{"formula": "Au5BiS4(100)", "sg": "P-1", "case": "12.1 Å film", "xc": "mBEEF", "computed electronic band gap [eV]": 0.6}